Computed values

## alpha-quartz O₂Si, (0001) slab, t_film = 7.3 Å
DFT (r2SCAN) results
mean distance to the nearest neighbour: 1.577 Å
distance between the film's outermost nuclei: 6.480 Å
shortest distance between two atoms: 1.513 Å

## C₆Nb₃TaV₂ (C2/m), (100) slab, t_film = 4.6 Å
DFT-PBEsol results
mean distance to the nearest neighbour: 2.079 Å
distance between the film's outermost nuclei: 3.136 Å
shortest distance between two atoms: 1.994 Å

## Bi₄SeTe₂ (R3̄m), (112̄0) slab, t_film = 4.4 Å
DFT-PBEsol results
mean distance to the nearest neighbour: 2.893 Å
distance between the film's outermost nuclei: 2.279 Å
shortest distance between two atoms: 2.858 Å

## BiGa₅Sb₄ (R3m), (112̄0) slab, t_film = 6.6 Å
DFT-PBE results
mean distance to the nearest neighbour: 2.697 Å
distance between the film's outermost nuclei: 5.131 Å
shortest distance between two atoms: 2.671 Å

## MoSe₄Ta (Cm), free-standing 2D crystal, 5 monolayers
r2SCAN+rVV10 results
mean distance to the nearest neighbour: 2.552 Å
height between the outermost atoms: 29.06 Å
mean spacing of the layers: 6.431 Å

## GdKO₂ (R3̄m), (112̄0) slab, t_film = 3.5 Å
DFT-PBEsol results
mean distance to the nearest neighbour: 2.223 Å
distance between the film's outermost nuclei: 1.935 Å
shortest distance between two atoms: 2.098 Å

## GaAlP2 (R3m), (11-20) surface, 7.8 Å film
DFT-PBE results
mean distance to the nearest neighbour: 2.352 Å
distance between the film's outermost nuclei: 6.258 Å
shortest distance between two atoms: 2.340 Å

## B2 RuTi (Pm-3m), (110) surface, 10.9 Å film
DFT-PBE results
mean distance to the nearest neighbour: 2.614 Å
distance between the film's outermost nuclei: 8.717 Å
shortest distance between two atoms: 2.536 Å

## LaAgCoGe2 (I-4m2), (100) surface, 8.4 Å film
DFT-PBEsol results
mean distance to the nearest neighbour: 2.523 Å
distance between the film's outermost nuclei: 6.470 Å
shortest distance between two atoms: 2.358 Å

## HfNZr (Pmn2₁), (100) slab, t_film = 6.5 Å
DFT-PBEsol results
mean distance to the nearest neighbour: 2.120 Å
distance between the film's outermost nuclei: 4.692 Å
shortest distance between two atoms: 2.032 Å

## Te (Pm3̄m), (001) slab, t_film = 6.4 Å
DFT-PBE results
mean distance to the nearest neighbour: 3.163 Å
distance between the film's outermost nuclei: 3.163 Å
shortest distance between two atoms: 3.163 Å

## nickeline (AsNi), (112̄0) slab, t_film = 5.4 Å
DFT-PBEsol results
mean distance to the nearest neighbour: 2.327 Å
distance between the film's outermost nuclei: 3.647 Å
shortest distance between two atoms: 2.291 Å

## MnNb₂Si₆ (C222), (001) slab, t_film = 6.5 Å
DFT-PBE results
mean distance to the nearest neighbour: 2.490 Å
distance between the film's outermost nuclei: 4.260 Å
shortest distance between two atoms: 2.458 Å

## O₂Ta (I4₁/amd), (110) slab, t_film = 7.1 Å
DFT (r2SCAN) results
mean distance to the nearest neighbour: 1.917 Å
distance between the film's outermost nuclei: 6.013 Å
shortest distance between two atoms: 1.860 Å

## rhombohedral In₂O₃, (101̄1) slab, t_film = 9.2 Å
DFT-PBE results
mean distance to the nearest neighbour: 2.078 Å
distance between the film's outermost nuclei: 8.933 Å
shortest distance between two atoms: 2.003 Å

## GaInPt (F4̄3m), (110) slab, t_film = 4.4 Å
DFT-PBE results
mean distance to the nearest neighbour: 2.584 Å
distance between the film's outermost nuclei: 3.008 Å
shortest distance between two atoms: 2.486 Å

## SSeW (R3m), free-standing 2D crystal, 4 monolayers
PBE+D3(BJ) results
mean distance to the nearest neighbour: 2.454 Å
height between the outermost atoms: 21.95 Å
mean spacing of the layers: 6.228 Å

## Al₃Cu₂ (P3̄m1), (0001) slab, t_film = 10.1 Å
DFT-PBE results
mean distance to the nearest neighbour: 2.507 Å
distance between the film's outermost nuclei: 8.560 Å
shortest distance between two atoms: 2.484 Å

## Cr3MnGaAl (P4mm), (110) surface, 8.2 Å film
DFT-PBEsol results
remark: doubtful
mean distance to the nearest neighbour: 2.323 Å
distance between the film's outermost nuclei: 6.879 Å
shortest distance between two atoms: 2.183 Å

## Fe₂SeTe (P4mm), free-standing 2D crystal, 2 monolayers
rev-vdW-DF2 results
mean distance to the nearest neighbour: 2.432 Å
height between the outermost atoms: 9.651 Å
mean spacing of the layers: 6.197 Å

## α-GeSe (Pnma), free-standing 2D crystal, 3 monolayers
rev-vdW-DF2 results
mean distance to the nearest neighbour: 2.561 Å
height between the outermost atoms: 13.66 Å
mean spacing of the layers: 5.537 Å

## B2AlAsSb2 (P3m1), (11-20) surface, 7.6 Å film
DFT-PBEsol results
mean distance to the nearest neighbour: 2.197 Å
distance between the film's outermost nuclei: 6.611 Å
shortest distance between two atoms: 2.019 Å

## rock-salt ClLi, (110) slab, t_film = 12.6 Å
DFT-PBEsol results
mean distance to the nearest neighbour: 2.443 Å

## S₃SeW₂ (Pmc2₁), free-standing 2D crystal, 2 monolayers
PBE+D3(BJ) results
mean distance to the nearest neighbour: 2.428 Å
height between the outermost atoms: 9.504 Å
mean spacing of the layers: 6.193 Å

## Bi₄S₅Se (Pm), free-standing 2D crystal, 2 monolayers
PBE+D3(BJ) results
mean distance to the nearest neighbour: 2.785 Å
height between the outermost atoms: 16.04 Å
mean spacing of the layers: 9.262 Å

## AgKS₄Sb₂ (C2), (100) slab, t_film = 6.8 Å
DFT (r2SCAN) results
mean distance to the nearest neighbour: 2.533 Å
distance between the film's outermost nuclei: 6.147 Å
shortest distance between two atoms: 2.433 Å

## SSb₂Te₂ (R3m), free-standing 2D crystal, 1-layer-thick film
PBE+D3(BJ) results
mean distance to the nearest neighbour: 2.892 Å
height between the outermost atoms: 7.153 Å
lattice constant a: 4.107 Å

## AuTeI (P21/c), (001) surface, 7.1 Å film
DFT (r2SCAN) results
mean distance to the nearest neighbour: 2.631 Å
distance between the film's outermost nuclei: 7.319 Å
shortest distance between two atoms: 2.569 Å

## RuW (R3̄m), (112̄0) slab, t_film = 6.9 Å
DFT-PBEsol results
mean distance to the nearest neighbour: 2.603 Å
distance between the film's outermost nuclei: 5.209 Å
shortest distance between two atoms: 2.558 Å

## MgO, (001) slab, ca. 8 Å thick, outermost oxygen exchanged for tellurium
DFT (LDA) results
mean distance to the nearest neighbour: 2.367 Å
height between the outermost atoms: 12.58 Å
distance from a replaced site to the nearest atom of the rest of the film: 3.552 Å

## Ta2WMo2 (C2/m), (100) surface, 13.0 Å film
DFT-PBEsol results
mean distance to the nearest neighbour: 2.643 Å
distance between the film's outermost nuclei: 11.31 Å
shortest distance between two atoms: 2.537 Å

## C₂CrTi (R3̄m), (101̄0) slab, t_film = 4.3 Å
DFT-PBE results
remark: doubtful
mean distance to the nearest neighbour: 1.931 Å
distance between the film's outermost nuclei: 3.783 Å
shortest distance between two atoms: 1.832 Å